First-principles data

DFT-PBE run on TiAlAs [Fdd2], (010) surface, 4.4 Å film finished: DOS near E_F (about ±0.2 eV) = 0.759 states/eV per atom
DFT-PBEsol run on (1 0 0) CoFeAs2 surface [Pmn2_1, no. 31], film thickness 5.1 Å (remark: doubtful) finished: DOS near E_F (about ±0.2 eV) = 1.300 states/eV per atom
DFT (LDA) run on HfTa3 [Cmmm], (010) surface, 9.5 Å film finished: DOS near E_F (about ±0.2 eV) = 1.552 states/eV per atom
DFT-PBEsol run on ScTaB2 [Pmn21], (100) surface, 4.7 Å film finished: DOS near E_F (about ±0.2 eV) = 0.557 states/eV per atom
DFT-r2SCAN run on (10-10) TaCsTe3 surface [P6_3/mmc, no. 194], film thickness 20.7 Å finished: DOS near E_F (about ±0.2 eV) = 0.345 states/eV per atom
DFT-PBE run on HfZr [P-6m2], (11-20) surface, 6.3 Å film (remark: doubtful) finished: DOS near E_F (about ±0.2 eV) = 1.102 states/eV per atom
rev-vdW-DF2 run on Fe2PBr [P4mm], sheet, 3 layers finished: DOS near E_F (about ±0.2 eV) = 0.697 states/eV per atom, spin polarization ratio near the Fermi energy = -21.44 %, largest atomic spin magnetic moment = 2.266 μB
DFT-PBEsol run on (11-20) WSiC2 surface [R3m, no. 160], film thickness 9.3 Å finished: DOS near E_F (about ±0.2 eV) = 0.397 states/eV per atom
DFT-PBE run on (11-20) K2Ge2CS surface [P3m1, no. 156], film thickness 5.2 Å finished: DOS near E_F (about ±0.2 eV) = 0.225 states/eV per atom
DFT-PBE run on TaPbSe2 [P-6m2], (11-20) surface, 7.0 Å film (remark: doubtful) finished: DOS near E_F (about ±0.2 eV) = 0.395 states/eV per atom
RPBE run on CoB, slab cut parallel to the (010) plane, thickness ≈ 11 Å, C substituted for the outermost B finished: DOS near E_F (about ±0.2 eV) = 0.619 states/eV per atom, spin polarization ratio near the Fermi energy = -9.20 %, largest atomic spin magnetic moment = 0.349 μB
PW91 run on (1 0 0) ordered Zr0.8Ti0.2C surface [C2/m, no. 12], film thickness 14.2 Å finished: DOS near E_F (about ±0.2 eV) = 0.351 states/eV per atom
WC run on (0 0 1) C54 TiSi2 surface [Fddd, no. 70], film thickness 4.3 Å finished: DOS near E_F (about ±0.2 eV) = 0.780 states/eV per atom
DFT-PBEsol run on Ga2NP [P3m1, no. 156] finished: DOS near E_F (about ±0.2 eV) = 0.083 states/eV per atom
DFT-PBE run on rock-salt LuS finished: DOS near E_F (about ±0.2 eV) = 0.411 states/eV per atom, avg. Fermi velocity v_F = 9.421 10⁵ m/s
DFT-r2SCAN run on CrB-type CaSi [Cmcm], (100) surface, 4.5 Å film finished: DOS near E_F (about ±0.2 eV) = 1.021 states/eV per atom